First-principles data

crystal	symmetry	case	theory	remark	result
In-Zn-O in the amorphous phase (In:Zn at. ratio 5:1)	-	O atom (neighbours In at 2.09 Å (which has 6 O), In at 2.11 Å (6 O), In at 2.19 Å (5 O); 3.45 Å from the defect) at an O vacancy (charge 0; the missing O was bonded to 4 In; nearest metals In at 2.1 Å, In at 2.2 Å, In at 2.6 Å, In at 2.7 Å and Zn at 3.3 Å)	HSE06 ΔSCF on r²SCAN geometries	not checked against measurements; a learned potential made the glass; the structure isn't a minimum in HSE06	core-level O 1s binding-energy shift (relative to its element's mean in the defect-free film) -0.99 eV
Mo	Im-3m	N atoms randomly occupying interstitial sites, concentration of 3.0 per 100 host sites, no thermal vibrations, isotropic average	LDA + Kubo-Greenwood on PBEsol geometries	not checked against measurements	residual resistivity 19.0 μΩ cm; residual resistivity per defect concentration 6.3 μΩ cm per % of sites
BCl₃ on pristine rutile-type SnO₂(110)	-	non-dissociative adsorption, θ = 0.78 nm⁻²	ωB97M-V//r²SCAN+rVV10	not checked against measurements; depends on the slab's thickness; at best metastable, as a reacted form is lower in r2SCAN+rVV10	adsorption energy (negative if bound) -1.20 eV
Pt_3 on clean β-Si₃N₄(0001)	-	most stable of the structures adsorbed flat	r²SCAN+rVV10	the surface is metastable, as it has a lower form	shortest Pt-Pt distance within the cluster 2.57 Å; shortest distance to a surface N atom 1.96 Å; net Bader charge on the cluster -0.96 e; net Hirshfeld spin moment on the cluster 0.0 μB; adhesion energy against the free cluster frozen in this shape (positive if bound) 12.15 eV
short-circuited WN(0001)/Pca2_1-ZrO₂(111)/WN(0001) heterostructure with each electrode terminated by its W plane	-	6 cation planes thick, NiAs-type WN strained to fit the film, abrupt single-domain model, polarization counted from cubic fluorite, at the interface that the polarization points away from	r²SCAN+rVV10	not checked against measurements	areal density of contacts from the film's O to the electrode's W 15.3 per nm²; shortest length of contacts from the film's O to the electrode's W 1.98 Å; mean length of contacts from the film's O to the electrode's W 2.18 Å; areal density of contacts from the film's Zr to the electrode's W 32.8 per nm²; shortest length of contacts from the film's Zr to the electrode's W 3.00 Å; mean length of contacts from the film's Zr to the electrode's W 3.42 Å
organosilicate glass (SiCOH) with two methyl groups to three Si (modelled as Si27C18O45H54)	-	reaction Si-CH3 + CH3OH → Si-OCH3 + CH4 of one molecule with one Si-CH3 bond, mean over 3 typical bonds	r²SCAN on r²SCAN+rVV10 geometries	barely checked against measurements; the glass is a bond-switching model; probably about 0.2 eV too low, to judge by coupled cluster on molecules	transition-state energy (relative to the free gas and the empty glass) 2.08 eV; activation barrier (from the molecule's lowest state beside the bond) 2.10 eV
perovskite SrTiO3	-	(110) film at +3% biaxial strain, space group Cc	DFT-PBEsol	not checked against measurements	lowest zone-center optical phonon (20-atom cell, no LO-TO splitting) 42 cm-1; highest zone-center optical phonon (20-atom cell, no LO-TO splitting) 793 cm-1
InGaZnO₄ with an amorphous structure	-	Ga atom (bonded to 4 O; 2.81 Å from the defect) at an O vacancy holding one H (charge -1; as H on metal; the missing O was bonded to 2 In and 1 Zn; nearest metals In at 2.0 Å, In at 2.1 Å, Zn at 2.4 Å, Ga at 2.8 Å and Ga at 2.9 Å)	DFT-r2SCAN	not checked against measurements; a learned potential made the glass; metals trap two of the electrons, and in HSE06 such forms are almost never as stable as charge +1; without the cell's charged background, about 0.2 eV higher per unit of positive charge; with the core hole its sign may differ	initial-state Ga 1s binding-energy shift (relative to its element's mean in the defect-free film) 0.19 eV; initial-state Ga 1s binding-energy shift (relative to the same atom without the defect) -0.38 eV